First-principles data

HSE06 hybrid DFT gives B substituting for C in MgZr3C2 in P63/mmc (1 in 12) a DOS near EF (about ±0.4 eV) of 0.426 states/eV per atom.
SOGGA predicts that an aluminum atom occupying a tantalum lattice site (site 1 of 2) in 6R-TaSe2 in #160 (substitution level 1/8) (remark: doubtful: the cells may differ in a second way, such as a distortion that only some of them made, so their differences needn't come from the stated change) has a DOS near EF (about ±0.4 eV) of 0.469 states/eV per atom.
HSE06 hybrid DFT gives neutral interstitial rhodium in PdRh2Y5 in #69 (32-atom simulation cell) a DOS near EF (about ±0.4 eV) of 0.622 states/eV per atom.
HSE06 hybrid DFT gives a silicon atom occupying a molybdenum lattice site in MoN in #156 (substitution level 1/18) a DOS near EF (about ±0.4 eV) of 0.407 states/eV per atom.
DFT (PBEsol) predicts that Cr3Nb2Si in #194 has a DOS near EF (about ±0.4 eV) of 0.612 states/eV per atom.
HSE06 hybrid DFT predicts that a neutral copper-on-yttrium antisite defect in InCuAgY in #216 (32-atom simulation cell) has a DOS near EF (about ±0.4 eV) of 0.301 states/eV per atom.
r2SCAN+SOC gives a neutral silicon vacancy defect (site 4 of 5) in Mo5Nb5Si6 in #1 (32-atom simulation cell) a DOS near EF (about ±0.4 eV) of 0.573 states/eV per atom.
HSE03 predicts that a neutral nickel vacancy defect in Ni2CaSiAs in #107 (25-atom simulation cell) has a DOS near EF (about ±0.4 eV) of 0.445 states/eV per atom.
BEEF-vdW gives a neutral hydrogen interstitial defect in CuAu3Ba2 in #69 (36-atom simulation cell) a DOS near EF (about ±0.4 eV) of 0.367 states/eV per atom.
r2SCAN meta-GGA predicts that Ag3AuMg in #15 has a DOS near EF (about ±0.4 eV) of 0.260 states/eV per atom.
rev-vdW-DF2 predicts that a neutral copper-on-platinum antisite defect in GaCuPt2 in #139 (32-atom simulation cell) has a DOS near EF (about ±0.4 eV) of 0.260 states/eV per atom.
DFT (PBEsol) gives Sn2Zn2Ca in #69 (remark: doubtful: it relaxed to a cell whose proportions differ from the given one's by over 8%) a DOS near EF (about ±0.4 eV) of 0.234 states/eV per atom.
r2SCAN meta-GGA gives an antimony atom occupying a scandium lattice site (8-fold site) in Sc5Ge3 in #193 (substitution level 1/20) a DOS near EF (about ±0.4 eV) of 0.591 states/eV per atom.
r2SCAN meta-GGA predicts that Zr4N3 in #160 has a DOS near EF (about ±0.4 eV) of 0.448 states/eV per atom.
r2SCAN+rVV10 predicts that a gold atom occupying a ruthenium lattice site (next to 6 Ru and 8 Ti) in Ru3Ti2Sc in #123 (substitution level 1/12) (remark: doubtful) has a DOS near EF (about ±0.4 eV) of 0.304 states/eV per atom.
DFT (PBEsol) gives alpha-NiS in P63/mmc (under -1.5% of biaxial strain in the (0001) plane) a DOS near EF (about ±0.4 eV) of 0.685 states/eV per atom.
r2SCAN meta-GGA gives a neutral tin vacancy defect (next to 4 Ge) in SnGe4Si in #6 (24-atom simulation cell) a DOS near EF (about ±0.4 eV) of 0.156 states/eV per atom.
DFT (PBEsol) predicts that a neutral vanadium-on-hafnium antisite defect in Ga2V3HfN2 in #156 (32-atom simulation cell) has a DOS near EF (about ±0.4 eV) of 0.693 states/eV per atom.
DFT (PBEsol) gives an antimony atom occupying an iridium lattice site in Al3Ir in #194 (Sb doping level: 5.56%) a DOS near EF (about ±0.4 eV) of 0.254 states/eV per atom.
HISS predicts that a neutral nitrogen interstitial defect in Rh2Lu Laves phase (24-atom simulation cell) has a DOS near EF (about ±0.4 eV) of 0.528 states/eV per atom.
SOGGA11 predicts that a neutral scandium vacancy defect in ZnPdCoSc in #216 (32-atom simulation cell) has a DOS near EF (about ±0.4 eV) of 0.631 states/eV per atom.
HSE06 hybrid DFT gives a zinc atom occupying an aluminum lattice site in B2 AlCo in #221 (substitution level 1/16) a DOS near EF (about ±0.4 eV) of 0.146 states/eV per atom.
HSE06 hybrid DFT gives AlNiPd4P in #123 a DOS near EF (about ±0.4 eV) of 0.137 states/eV per atom.
r2SCAN meta-GGA predicts that Al12Ru in #204 has a DOS near EF (about ±0.4 eV) of 0.257 states/eV per atom.